{"formula": "Li2TaNbO6", "sg": "#146", "case": "under biaxial strain of -2.25% in the (11-20) plane, other dimensions fixed", "xc": "DFT (PBEsol)", "remark": "doubtful", "direction-averaged hole mass m_h (harmonic mean) [m_e]": 2.333, "strain energy per atom [meV/atom]": 11.91}
{"formula": "W2Mo2Se3STe4", "case": "two-dimensional crystal, under an in-plane biaxial strain of +0.5%", "xc": "r2SCAN meta-GGA", "direction-averaged hole mass m_h (harmonic mean) [m_e]": 8.330, "strain energy per atom [meV/atom]": 0.584, "average in-plane stress (tensile positive) [N/m]": 0.635}
{"formula": "SnO2", "sg": "#198", "xc": "DFT-LDA", "remark": "doubtful", "direction-averaged hole mass m_h (harmonic mean) [m_e]": 8.902}
{"formula": "InGaAl2O6", "sg": "#8", "case": "under biaxial strain of +4.5% in the (010) plane, other dimensions fixed", "xc": "DFT (PBE)", "direction-averaged hole mass m_h (harmonic mean) [m_e]": 4.817}
{"formula": "hexagonal ZnSe", "case": "under biaxial strain of -1.5% in the (0001) plane", "experiment": "unstrained ZnSe (zincblende, F-43m): hole mass 0.6 m_e (300 K)", "xc": "DFT (PBE)", "direction-averaged hole mass m_h (harmonic mean) [m_e]": 0.258, "strain energy per atom [meV/atom]": 4.663, "mean in-plane stress σ_∥ (positive = tensile) [GPa]": -1.949}
{"formula": "Al2S3", "sg": "#167", "xc": "DFT (PBE)", "direction-averaged hole mass m_h (harmonic mean) [m_e]": 0.722}
{"formula": "Mo2SSe3", "case": "two-dimensional crystal, under an in-plane biaxial strain of -0.75%", "xc": "DFT (PBE)", "direction-averaged hole mass m_h (harmonic mean) [m_e]": 0.646}
{"formula": "Y3AlN4", "sg": "#156", "case": "using the In3AlN4 cell parameters", "xc": "DFT (PBEsol)", "remark": "doubtful", "direction-averaged hole mass m_h (harmonic mean) [m_e]": 4.029}
{"formula": "Rb3Cl2I", "sg": "#187", "xc": "optB88-vdW", "direction-averaged hole mass m_h (harmonic mean) [m_e]": 1.326}
{"formula": "Ga2AlBN4", "sg": "#6", "case": "using the In2AlBN4 cell parameters", "xc": "r2SCAN meta-GGA", "remark": "doubtful", "direction-averaged hole mass m_h (harmonic mean) [m_e]": 0.443}
{"formula": "Ag2HfWS6", "sg": "#146", "xc": "DFT (PBE)", "remark": "doubtful: the gap is so narrow that the bands may be inverted", "direction-averaged hole mass m_h (harmonic mean) [m_e]": 0.762}
{"formula": "Mg2TiSiO6", "sg": "#146", "case": "-3% [1-100] uniaxial strain, lateral dimensions fixed", "xc": "DFT (PBE)", "direction-averaged hole mass m_h (harmonic mean) [m_e]": 1.553, "strain energy per atom [meV/atom]": 10.68, "uniaxial stress (+ tensile, − compressive) [GPa]": -11.47}